Simulation summary

Crystal  Symmetry  System  observed  Theory  Remark  Result
MgAg6Al3(10-4) surface  P21/m, no. 11  -  -  r2SCAN  -  surface energy 0.90 J/m2
FeIn12V3O28  Imm2, no. 44  -  -  r2SCAN  -  net moment 0.00 μB/atom
La3Ni4Ga4(310) surface  I-43m, no. 217  -  -  r2SCAN  -  surface energy 1.31 J/m2
Cu3Au-type La3In  Pm-3m  -  -  PBEsol  -  density 7.21 g/cm³; energy above competing phases -26 meV/atom; states at Fermi level 1.50 per eV per atom
Cr2B3  Cmcm, no. 63  -  density = 5.6 g/cm³ (theoretical density)  r2SCAN  -  density 5.69 g/cm³; energy above competing phases 12 meV/atom; cohesive energy 5.48 eV/atom; states at Fermi level 0.44 per eV per atom
In2AlSb3  I-4m2  interstitial Co  -  the study of a defect (r2SCAN+rVV10, against HSE06's band edges)  -  defect's formation energy in mid-gap, under the growth that favours it 2.49 eV; interstitial's formation energy in mid-gap, from its element 1.89 eV
CaBe2P2  P-3m1  -  -  HSE06  -  calculated least direct gap 2.18 eV; density 2.50 g/cm³; energy above competing phases -118 meV/atom
Sr17CaCu18P18  P-3m1, no. 164  -  -  HSE06  -  density 4.78 g/cm³; energy above competing phases 2 meV/atom
Hg7Cd24WTe32  P222  -  -  r2SCAN+rVV10  -  volume 34.5 Å³/atom
Rb2IrF6  P-3m1, no. 164  -  -  r2SCAN  -  net moment 0.00 μB/atom
ZnV3O(PO4)3  P21, no. 4  -  -  r2SCAN+U  the magnetic order is undecided  largest atomic moment 1.60 μB; magnetisation 0.29 T; lead of parallel spins over the best other order 0.0 meV per magnetic atom
Lu2TiO5  Cmcm, no. 63  Na_i center  -  r2SCAN, against HSE06's band edges  -  defect's donor level, below the conduction-band bottom 0.94 eV; defect's deepest level, from the nearer band edge 0.94 eV